DFT results

## amorphous In-Ga-O with In:Ga = 1:5, In atom (with a share of the trapped electrons; neighbours O at 2.12, 2.17, 2.29 and 2.48 Å; nearest metal Ga at 2.58 Å; 2.09 Å from the defect) at an O vacancy holding one H (charge -1; as H on metal; the missing O was bonded to 1 In and 2 Ga; nearest metals Ga at 1.8 Å, In at 2.1 Å, Ga at 2.1 Å, Ga at 3.4 Å and Ga at 3.6 Å)
HSE06 on r2SCAN geometries results
remark: such values missed their lab check, which had only other elements; a learned potential made the glass; metals trap two of the electrons, and in HSE06 such forms are almost never as stable as charge +1; the sign means little, as η is near 1
quadrupole coupling C_Q of ¹¹⁵In: -320 MHz
field-gradient asymmetry η: 0.92

## reaction Al(CH3CH(CH2)CH3)2(dmap)* → Al(CH3CH(CH2)CH3)2* + dmap* on Al-terminated NiAl(100), dmap: 1-dimethylamino-2-propoxide
harmonic transition-state theory on optB88-vdW//rev-vdW-DF2 results
remark: the same calculation in rev-vdW-DF2 missed its lab check on barriers
log10 of the forward rate constant in s⁻¹ (200 °C): 6.1
log10 of the forward rate constant in s⁻¹ (300 °C): 7.5
log10 of the forward rate constant in s⁻¹ (400 °C): 8.5
log10 of the backward rate constant in s⁻¹ (300 °C, per site at unit coverages): 6.9
log10 of the reaction probability per collision from the gas (300 °C): 0.0

## the aqueous cleavage of the Si-O bond of SiF3-OSi(OH)3 (a cluster model of SiO2) by HF, 4 further explicit waters, etchant at 1 mol/L, associative path
ωB97M-V/SMD//B3LYP-D4 results
remark: this method missed its lab check
electronic energy of the third intermediate relative to the separated reactants (adduct): -91.8 kJ/mol
electronic energy of the fourth transition state relative to the separated reactants (Si-O breaks): -64.0 kJ/mol
electronic energy of the product complex relative to the separated reactants: -75.9 kJ/mol

## an O vacancy with added F near the interface of amorphous Al2O3 on bixbyite In2O3(001), 0.0 Å into the bixbyite In2O3 from interface 1
r2SCAN meta-GGA results
remark: one site in one model; not checked against measurements
binding energy (positive if bound) relative to interstitial F 7.2 Å into the bixbyite In2O3 (Fermi level at the VBM of bixbyite In2O3): 4.25 eV

## interstitial H in amorphous Al-Sn-Zn oxide (Al:Sn:Zn = 1:2:4), charge -1, as a hydroxyl whose O is bonded to Zn at 1.96 Å, Sn at 2.11 Å, with the next O 1.68 Å from H
r2SCAN meta-GGA results
remark: a learned potential made the glass; this method's wavenumbers just missed their lab check
harmonic O-H stretch wavenumber: 3243 cm-1
O-H bond length: 0.987 Å
Bader charge of H: 0.61 e

## BaZrO3 in Pm-3m, cubic perovskite structure, in tension along [100], other stresses relaxed
HSE06 on r2SCAN geometries results
remark: the same calculation in r2SCAN missed its lab check; in r2SCAN an instability sets in before the peak
ideal tensile strength (estimated at r2SCAN's peak strain): 21.2 GPa

## amorphous InGaZnO_x (In/Ga/Zn molar ratio 2/1/1), O atom (neighbours Ga at 1.91 Å (which has 5 O), Ga at 2.02 Å (4 O), In at 2.12 Å (6 O), In at 2.43 Å (7 O); 2.51 Å from the defect) at an O vacancy with one H 2.1 Å away (charge -1; as H on metal; the missing O was bonded to 2 Ga and 1 Zn; the metals nearest to the vacant site are Ga at 1.6 Å, Zn at 1.9 Å, Ga at 1.9 Å, Ga at 2.7 Å and Zn at 3.4 Å)
LAK ΔSCF on r2SCAN geometries results
remark: not checked against measurements; a learned potential made the glass; it may ionize in a larger cell; metals trap two of the electrons, and in HSE06 such forms are almost never as stable as charge +1; without the cell's charged background, about 0.2 eV higher per unit of positive charge
core-level O 1s binding-energy shift (relative to its element's mean in the defect-free film): 0.06 eV

## pristine m-WO3(001) after substitution of S for 5.5 O/nm², reaction O(surface) + 1/2 S2(g) → S(surface) + 1/2 O2(g), A = 1.08 nm² per surface cell
rev-vdW-DF2//r2SCAN+rVV10 results
remark: not checked against measurements
mean reaction energy (from zero up to this coverage): 1.89 eV

## cubic scandium sesquioxide, missing Sc atom, Sc site with 6 O ligands, mean bond length 2.12 Å, net spin moment 1 μB when the charge is 0 and 0 μB when it is -1
DD-r2SCAN results
remark: one charge is never the lowest (negative U)
transition level above valence band (0/-1): 2.50 eV
transition level below conduction band (0/-1): 4.21 eV

## amorphous InGaZnO_x (In/Ga/Zn molar ratio 1/3/6), O atom (bonded to 2 Ga and 1 Zn; to 2 Ga and 2 Zn without the defect; 2.70 Å from the defect) at interstitial H (charge -1; as a hydroxyl; nearest metals Zn at 2.4 Å, Ga at 2.4 Å, Ga at 2.6 Å, Ga at 2.8 Å and Zn at 3.1 Å)
HSE06 on r2SCAN geometries results
remark: such values missed their lab check; a learned potential made the glass; metals trap two of the electrons, and in HSE06 such forms are almost never as stable as charge +1
quadrupole coupling C_Q of ¹⁷O: 4.31 MHz

## bare Ge(100), with buckled dimers (p(2×2)), band of the torsion of CH3 bonded to N (4 modes per cell) at the reacting site after the step Hf(NEtMe)4 → Hf(NEtMe)3* + NEtMe*, 1.3 nm² cell
r2SCAN+rVV10 results
remark: the product may have lower forms
share of the named motion in the band: 38 %

## wurtzite gallium mononitride, vacancy–Mn complex (v_{N}–Mn_{Ga}), most favourable atomic arrangement for each defect charge
HSE06 hybrid DFT results
remark: not checked against measurements
transition level above the valence band top at a hydrostatic volume change of -1.5% (0/-1): 3.082 eV
transition level above the valence band top at -2% biaxial strain in the (001) plane (0/-1): 2.822 eV
transition level above the valence band top at -1% strain under uniaxial stress along [100] in the most favourable orientation (0/-1): 3.024 eV
transition level above the valence band top at +1% strain under uniaxial stress along [100] in the most favourable orientation (0/-1): 3.031 eV